Simulation summary

PBEsol ΔSCF on r2SCAN+rVV10 geometries run on α-cristobalite SiO2(101) with 4.9 single silanols per nm², O atom (in C6H18N3O3Sn; bonded to H and O; donating an H bond to O) of the adsorbed product of the step O-Sn(NMe2)3* + O3 → O-Sn(NMe2)2(NMeCH2-OOOH)* (earlier: Sn(NMe2)4 binds at O-H and loses NMe2 as HNMe2), coverage 0.61 per nm² (remark: its lab check passed, but had no case like this; the product may have lower forms; less sure, as electrons probably drifted into a level that the hole pulls down) finished: core-level O 1s binding energy (from the vacuum level of the adsorbate-free surface, calibrated to one measured line) = 539.30 eV, core-level O 1s binding-energy shift (relative to the substrate's own line) = 1.36 eV
PBEsol ΔSCF on r2SCAN+rVV10 geometries run on clean amorphous InGaZnO4, surface O atom (bonded to Ga, Zn and In, and to Ru of the adsorbate; 2.0 Å below the adsorbate-free surface's top heavy atom) beside intact adsorbed RuO4, coverage 0.86 × 10¹⁴ cm⁻² (remark: its lab check passed, but had no case like this; one small patch, and a learned potential made the glass) finished: core-level O 1s binding energy (from the vacuum level of the adsorbate-free surface, calibrated to one measured line) = 536.30 eV, core-level O 1s binding-energy shift (relative to the substrate's own line) = 0.22 eV
r2SCAN ΔSCF on r2SCAN+rVV10 geometries run on amorphous Al2O3 with a surface OH density of 7.2 nm⁻², surface O atom (bonded to 3 Al; accepting an H bond from O; 2.9 Å below the adsorbate-free surface's top heavy atom) beside intact adsorbed SiMeCl3, coverage 0.90 × 10¹⁴ cm⁻² (remark: its lab check passed, but had no case like this; one small patch, and a learned potential made the glass; the surface is metastable, as it has a lower form; at best metastable, as a reacted form is lower; a bond of the surface opens) finished: core-level O 1s binding energy (from the vacuum level of the adsorbate-free surface, calibrated to one measured line) = 535.97 eV, core-level O 1s binding-energy shift (relative to the substrate's own line) = -0.06 eV, initial-state part of the O 1s shift (relative to the substrate's own line) = -0.12 eV, final-state (screening) part of the O 1s shift (relative to the substrate's own line) = 0.06 eV
RPBE ΔSCF on r2SCAN+rVV10 geometries run on bare RuAl (110) substrate, O atom (bonded to C, and to Ru of the surface; one of 3 alike) of intact adsorbed dicobalt hexacarbonyl tert-butylacetylene, coverage 1.00 × 10¹⁴ cm⁻² (remark: its lab check passed, but had no case like this; at best metastable, as a reacted form is lower) finished: core-level O 1s binding energy (from the Fermi level, calibrated to one measured line) = 530.88 eV
PBEsol ΔSCF on r2SCAN+rVV10 geometries run on bare Ru(0001), O atom (bonded to C, and to Ru of the surface; one of 2 alike) of intact adsorbed CoCp(CO)2, coverage 0.99 per nm² (remark: its lab check passed, but had no case like this; at best metastable, as a reacted form is lower) finished: core-level O 1s binding energy (from the Fermi level, calibrated to one measured line) = 530.89 eV
LAK ΔSCF on r2SCAN geometries run on (010)-oriented monoclinic HfO2 between two (001)-oriented TiN electrodes, O atom (bonded to 2 Hf at 1.95 to 1.97 Å with an angle of 108°; 2.7 Å from the defect's centre; 4.3 Å into the monoclinic HfO2(010) from the electrode's outer plane) at interstitial O (2.1 Å into the monoclinic HfO2(010) from the electrode's outer plane) in a stack (remark: atoms' shifts narrowly missed their lab check; one small model of the interface; the stack has a lower, rebuilt form; includes a wider rearrangement of the stack; atoms move off their sites; the oxide's binding energies are probably too high) finished: core-level O 1s binding energy (from the Fermi level, calibrated to one measured line) = 530.21 eV
r2SCAN ΔSCF on r2SCAN+rVV10 geometries run on hydroxylated wurtzite ZnO(0001), with 5.6 bridging OH per nm², O atom (in C2H5O3Zn; bonded to O and C) of the adsorbed product of the step O-ZnEt* + O3 → O-Zn(CH2CH2-OOOH)* (earlier: ZnEt2 binds at O-H and loses Et as C2H6), coverage 0.92 per nm² (remark: its lab check passed, but had no case like this; the slab has an unscreened polarization field; the slab's own field lowers the top's lines by roughly 0.2 eV against the substrate's; the product may have lower forms; less sure, as electrons probably drifted into a level that the hole pulls down) finished: core-level O 1s binding energy (from the vacuum level of the adsorbate-free surface, calibrated to one measured line) = 537.01 eV, core-level O 1s binding-energy shift (relative to the substrate's own line) = 3.73 eV
r2SCAN ΔSCF on r2SCAN+rVV10 geometries run on Mo(110) with one threefold-site O atom per two top-layer Mo atoms (2×1 periodicity), surface O atom (bonded to 3 Mo, and to Al of the adsorbate; 0.2 Å above the adsorbate-free surface's top heavy atom; one of 2 alike) beside reacted AlMe3 (split into C2H6Al (on O) and CH3 (on Mo)), coverage 0.89 × 10¹⁴ cm⁻² (remark: its lab check passed, but had no case like this; other products may be lower) finished: core-level O 1s binding energy (from the Fermi level, calibrated to one measured line) = 530.76 eV
PBEsol ΔSCF on r2SCAN+rVV10 geometries run on hydroxylated monoclinic HfO2(-111), with 2.3 terminal OH and 2.3 bridging OH per nm², O atom (bonded to H and C; donating an H bond to O) of intact adsorbed acetic acid, coverage 0.76 per nm² (remark: its lab check passed, but had no case like this; at best metastable, as a reacted form is lower) finished: core-level O 1s binding energy (from the vacuum level of the adsorbate-free surface, calibrated to one measured line) = 538.22 eV, core-level O 1s binding-energy shift (relative to the substrate's own line) = 2.87 eV
r2SCAN ΔSCF on r2SCAN+rVV10 geometries run on clean Cu(111) surface, O atom (bonded to C and Si, and to Cu of the surface; one of 2 alike) of intact adsorbed Si(nPr)(OMe)3, coverage 0.67 × 10¹⁴ cm⁻² (remark: its lab check passed, but had no case like this) finished: core-level O 1s binding energy (from the Fermi level, calibrated to one measured line) = 532.80 eV
PBEsol ΔSCF on r2SCAN+rVV10 geometries run on gaseous acetaldehyde (MeCHO), O atom (bonded to C), isolated molecule finished: core-level O 1s binding energy (from the vacuum level, calibrated to one measured line) = 538.56 eV, core-level O 1s binding-energy shift (relative to O bonded to 2 H in gaseous H2O) = -1.34 eV
r2SCAN ΔSCF on r2SCAN+rVV10 geometries run on Si(100)-(2×1), with one Cl on each dimer atom, O atom (bonded to Ru; one of 2 alike) of intact adsorbed RuO4, coverage 0.85 per nm² (remark: its lab check passed, but had no case like this; at best metastable, as a reacted form is lower; a bond of the surface opens; less sure, as electrons probably drifted into a level that the hole pulls down) finished: core-level O 1s binding energy (from the vacuum level of the adsorbate-free surface, calibrated to one measured line) = 536.56 eV
RPBE ΔSCF on r2SCAN+rVV10 geometries run on clean Ir(111) surface, O atom (in CO; bonded to C; one of 2 alike) of reacted Cr(CO)6 (split into C4CrO4 (on Ir) and 2 × CO (on Ir)), coverage 0.98 × 10¹⁴ cm⁻² (remark: its lab check passed, but had no case like this; other products may be lower) finished: core-level O 1s binding energy (from the Fermi level, calibrated to one measured line) = 532.04 eV
HSE06 ΔSCF on r2SCAN+rVV10 geometries run on hydroxylated anatase TiO2(001) at a terminal OH coverage of 4.7 nm⁻², surface O atom (bonded to H and Ti, and to Ti of the adsorbate; 0.3 Å above the adsorbate-free surface's top heavy atom) beside the adsorbed product of the step O-H* + O-Ti(NMe2)3* → (O)2Ti(NMe2)2* + HNMe2 (earlier: Ti(NMe2)4 binds at O-H and loses NMe2 as HNMe2), coverage 0.78 × 10¹⁴ cm⁻² (remark: its lab check passed, but had no case like this; the real surface's full reconstruction is left out; the product may have lower forms) finished: core-level O 1s binding energy (from the vacuum level of the adsorbate-free surface, calibrated to one measured line) = 537.46 eV, core-level O 1s binding-energy shift (relative to the substrate's own line) = 1.71 eV
r2SCAN ΔSCF on r2SCAN+rVV10 geometries run on clean Rh(111) surface, O atom (bonded to H and C) of intact adsorbed acetic acid, coverage 1.01 × 10¹⁴ cm⁻² finished: core-level O 1s binding energy (from the Fermi level, calibrated to one measured line) = 533.15 eV
HSE06 ΔSCF on r2SCAN+rVV10 geometries run on fluorinated bixbyite In2O3(111) at a bridging F coverage of 3.4 nm⁻² (remark: its lab check passed, but had no case like this) finished: core-level O 1s binding energy (interior line, about 4 Å deep, from the vacuum level, calibrated to one measured line) = 535.37 eV
RPBE ΔSCF on r2SCAN+rVV10 geometries run on gaseous tricarbonyl(1,3-cyclohexadiene)ruthenium (Ru(chd)(CO)3), O atom (bonded to C; one of 3 alike), free molecule (remark: its lab check passed, but lacked some of these elements) finished: core-level O 1s binding energy (from the vacuum level, calibrated to one measured line) = 539.00 eV, core-level O 1s binding-energy shift (relative to O bonded to 2 H in gaseous H2O) = -0.90 eV
PBEsol ΔSCF on HSE06 geometries run on Hf0.5Zr0.5O2/SiO2 on Si(001), mean line of the regular O atoms inside the amorphous SiO2 on the channel's lower face in a stack (remark: one small model of the interface; includes this model's interface dipole) finished: core-level O 1s binding energy (from the valence band maximum of Si, calibrated to one measured line) = 532.43 eV
r2SCAN ΔSCF on r2SCAN+rVV10 geometries run on Si0.5Ge0.5(100), with OH on each dimer's Si and H on its Ge, on alternate sides of the row, O atom (in CO2; bonded to C, and to Si of the surface) of reacted CO2 (inserted into a surface Ge-Si bond), coverage 0.82 per nm² (remark: one random arrangement of the alloy; other products may be lower) finished: core-level O 1s binding energy (from the vacuum level of the adsorbate-free surface, calibrated to one measured line) = 536.63 eV
RPBE ΔSCF on r2SCAN+rVV10 geometries run on bare CoSi2(111) slab whose topmost trilayer is Si–Co–Si, O atom (bonded to C, and to Si of the surface) of intact adsorbed acetic acid, coverage 0.91 × 10¹⁴ cm⁻² (remark: its lab check passed, but had no case like this; at best metastable, as a reacted form is lower) finished: core-level O 1s binding energy (from the Fermi level, calibrated to one measured line) = 532.97 eV
RPBE ΔSCF on r2SCAN+rVV10 geometries run on clean Co(0001) surface, O atom (bonded to C, and to Co of the surface) of intact adsorbed HCOOH, coverage 1.19 × 10¹⁴ cm⁻² finished: core-level O 1s binding energy (from the Fermi level, calibrated to one measured line) = 532.09 eV
HSE06 ΔSCF on r2SCAN+rVV10 geometries run on (-111)-oriented monoclinic ZrO2 after surface hydroxylation (4.5 × 10¹⁴ OH/cm² in bridging sites), surface O atom (bonded to 2 Zr, and to Hf of the adsorbate; 0.3 Å below the adsorbate-free surface's top heavy atom) beside the adsorbed product of the step O-H* + O-Hf(C5H5)(NMe2)2* → (O)2Hf(C5H5)(NMe2)* + HNMe2 (earlier: HfCp(NMe2)3 binds at O-H and loses NMe2 as HNMe2), coverage 0.75 × 10¹⁴ cm⁻² (remark: its lab check passed, but had no case like this; the product may have lower forms) finished: core-level O 1s binding energy (from the vacuum level of the adsorbate-free surface, calibrated to one measured line) = 534.69 eV, core-level O 1s binding-energy shift (relative to the substrate's own line) = 0.06 eV
HSE06 ΔSCF on r2SCAN+rVV10 geometries run on a-Si3N4 with 4.3 NH2/nm² and 4.3 NH/nm², O atom (in C6O6W; bonded to C; 5.4 Å above the adsorbate-free surface's top heavy atom) of reacted W(CO)6 (inserted into a surface Si-N bond), coverage 0.86 × 10¹⁴ cm⁻² (remark: its lab check passed, but had no case like this; one small patch, and a learned potential made the glass; the surface is metastable, as it has a lower form; other products may be lower) finished: core-level O 1s binding energy (from the vacuum level of the adsorbate-free surface, calibrated to one measured line) = 536.29 eV
LAK ΔSCF on r2SCAN geometries run on a-SiO2 between two TaN(001) contacts (4.0 extra O/nm²), O atom (bonded to 1 Si at 1.65 Å and 1 Ta at 1.92 Å with an angle of 156°; 2.2 Å into the amorphous SiO2 from the electrode's outer plane) in a stack (remark: atoms' shifts narrowly missed their lab check; one small model of the interface; the oxide's binding energies are probably too high) finished: core-level O 1s binding energy (from the Fermi level, calibrated to one measured line) = 531.26 eV